Zr2TiNi2 intermetallic (#71) by r²SCAN => wavelength of the dip in R(λ) 490 nm, minimum reflectance of the dip 50 %
Sc2AuZn2 intermetallic (#107) by r²SCAN => wavelength of the dip in R(λ) 440 nm, minimum reflectance of the dip 53 %
Ru2ZrGa intermetallic (#123) by r²SCAN => wavelength of the dip in R(λ) 700 nm, minimum reflectance of the dip 38 %
ZnGa6Sn intermetallic (#2) by r²SCAN => wavelength of the dip in R(λ) 630 nm, minimum reflectance of the dip 77 %
ZrMo5 intermetallic (#12) by r²SCAN => wavelength of the dip in R(λ) 400 nm, minimum reflectance of the dip 56 %
scandium rhodium antimonide ScRh2Sb (#123) by r²SCAN => wavelength of the dip in R(λ) 700 nm, minimum reflectance of the dip 47 %
TaV6Mo5 (Cmmm) by r²SCAN => wavelength of the dip in R(λ) 420 nm, minimum reflectance of the dip 55 %
ZrPdAg (P63/mmc) by r²SCAN => wavelength of the dip in R(λ) 480 nm, minimum reflectance of the dip 34 %
SrMgZn2Ga intermetallic (#44) by r²SCAN => wavelength of the dip in R(λ) 390 nm, minimum reflectance of the dip 50 %
Ag2CuInSe4 (I-42m) by r²SCAN => wavelength of the dip in R(λ) 600 nm, minimum reflectance of the dip 26 %
LaPd6Al12 intermetallic (#166) by r²SCAN => wavelength of the dip in R(λ) 670 nm, minimum reflectance of the dip 56 %
V2PdPt intermetallic (#65) by r²SCAN => wavelength of the dip in R(λ) 690 nm, minimum reflectance of the dip 55 %
Y3CBi (Pm-3m) by r²SCAN => wavelength of the dip in R(λ) 540 nm, minimum reflectance of the dip 28 %
HfNb4In intermetallic (#65) by r²SCAN => wavelength of the dip in R(λ) 430 nm, minimum reflectance of the dip 48 %
lanthanum scandium carbide LaScC (#59) by r2SCAN+rVV10 => wavelength of the dip in R(λ) 420 nm, minimum reflectance of the dip 39 %
PuAs (Pm-3m) by r²SCAN => wavelength of the dip in R(λ) 440 nm, minimum reflectance of the dip 32 %
CoNiPt intermetallic (#107) by r²SCAN => wavelength of the dip in R(λ) 660 nm, minimum reflectance of the dip 66 %
dysprosium aluminum germanide DyAlGe (#63) by r²SCAN => wavelength of the dip in R(λ) 520 nm, minimum reflectance of the dip 51 %
γ′-Fe4N (Pm-3m) by r²SCAN => wavelength of the dip in R(λ) 400 nm, minimum reflectance of the dip 43 %
YSc2Al6 intermetallic (#191) by r²SCAN => wavelength of the dip in R(λ) 530 nm, minimum reflectance of the dip 48 %
LaRuGeF (#129) by r²SCAN => wavelength of the dip in R(λ) 460 nm, minimum reflectance of the dip 32 %
C10H4AgN2S8 (#58) by r2SCAN+rVV10 => wavelength of the dip in R(λ) 740 nm, minimum reflectance of the dip 8 %
BaAu4Zn2 (I4/mmm) by r²SCAN => wavelength of the dip in R(λ) 660 nm, minimum reflectance of the dip 58 %
iron gallium silicide Fe2GaSi (#221) by r²SCAN => wavelength of the dip in R(λ) 460 nm, minimum reflectance of the dip 40 %
NpPo (#166) by r2SCAN+rVV10 => wavelength of the dip in R(λ) 430 nm, minimum reflectance of the dip 23 %
Y5MgZn6 intermetallic (#71) by r²SCAN => wavelength of the dip in R(λ) 720 nm, minimum reflectance of the dip 48 %
Eu2CdZn intermetallic (#123) by r²SCAN => wavelength of the dip in R(λ) 560 nm, minimum reflectance of the dip 45 %
beta-protactinium hydride (#223) by r²SCAN => wavelength of the dip in R(λ) 440 nm, minimum reflectance of the dip 26 %
Y6PtZn5 intermetallic (#65) by r²SCAN => wavelength of the dip in R(λ) 390 nm, minimum reflectance of the dip 44 %
Ta2Co2RuIrZn2 (#115) by r²SCAN => wavelength of the dip in R(λ) 430 nm, minimum reflectance of the dip 47 %
iridium aluminum boride Ir6Al2B (#225) by r²SCAN => wavelength of the dip in R(λ) 630 nm, minimum reflectance of the dip 44 %
YTaFe4 (F-43m) by r²SCAN => wavelength of the dip in R(λ) 420 nm, minimum reflectance of the dip 54 %